Relaxed structures from a DFT study of a free-standing 0.64 nm thick (110) film of HfN (Fm-3m); 4 atomic layers

They can include metastable forms, forms that only their symmetry keeps from distorting, and reference structures, such as a clean host or a free molecule. Many lattices were held, and may come from another functional.

A film (4 Hf and 4 N atoms), relaxed in PBEsol:
8
Lattice="3.1866 0 0 0 4.5065 0 0 0 19.8" pbc="T T F"
N 1.593 0 7.6
Hf 1.593 2.253 7.614
Hf 0 0 9.062
N 0 2.253 9.052
N 1.593 0 10.748
Hf 1.593 2.253 10.738
Hf 0 0 12.186
N 0 2.253 12.2

A film (4 Hf and 4 N atoms), relaxed in r2SCAN:
8
Lattice="3.1866 0 0 0 4.5065 0 0 0 19.8" pbc="T T F"
Hf 1.593 2.253 7.531
N 1.593 0 7.599
Hf 0 0 9.046
N 0 2.253 9.075
N 1.593 0 10.725
Hf 1.593 2.253 10.754
N 0 2.253 12.201
Hf 0 0 12.269

A film (4 Hf and 4 N atoms, net moment 1.7 μB), relaxed in r2SCAN:
8
Lattice="3.1866 0 0 0 4.5065 0 0 0 19.8" pbc="T T F"
Hf 1.593 2.253 7.534
N 1.593 0 7.622
Hf 0 0 9.04
N 0 2.253 9.058
N 1.593 0 10.742
Hf 1.593 2.253 10.76
N 0 2.253 12.178
Hf 0 0 12.266
